Computed values

Calculations on C₃₈H₄₀Cl₆N₆O₂S₂ (P-1) (at 0.5 GPa) with DFT (LDA) (remark: doubtful: the cell isn't fully relaxed) yield a mean electron effective mass of 0.80 electron masses. With HSE06+D3(BJ), we obtain for C₇Cl₉N (Fdd2) (remark: doubtful) a mean electron effective mass of 4.14 electron masses. Calculations on GaOBr (Pmmn) with HSE06+D3(BJ) yield a mean electron effective mass of 0.28 electron masses. Measurements on HgSe (zinc blende, F-43m) find an electron mass of 0.03 m_e. Calculations on HgSe (P3221) with TASK yield a mean electron effective mass of 0.52 electron masses. With DFT (r2SCAN), we obtain for Cd6MgZnS6Se2 (Fmm2) (+3.6% biaxial strain in the (010) plane, other dimensions held) a mean electron effective mass of 0.15 electron masses. Calculations on CH₈N₄O₄S (P-1) with HSE06+D3(BJ) (remark: doubtful) yield a mean electron effective mass of 5.23 electron masses. Calculations on ordered Cd₀.₂₅Mg₀.₅Zn₀.₂₅Te (Pmm2) with MS1 yield a mean electron effective mass of 0.15 electron masses. Calculations on Na2Pt3O4 (Immm) with DFT (r2SCAN) (remark: doubtful) yield a mean electron effective mass of 1.76 electron masses. Calculations on MgIn2O4 (Cmce) with AM05 yield a mean electron effective mass of 0.18 electron masses. Calculations on Sn₂ZnO₂Cl₂ (C2/m) with r²SCAN+rVV10 yield a mean electron effective mass of 0.46 electron masses. Calculations on CsAlS₂ (C2/c) (-2.25% strain along [010], no Poisson relaxation) with DFT (PBEsol) yield a mean electron effective mass of 0.32 electron masses. Calculations on C7H5As (Pc) with rVV10 yield a mean electron effective mass of 1.82 electron masses.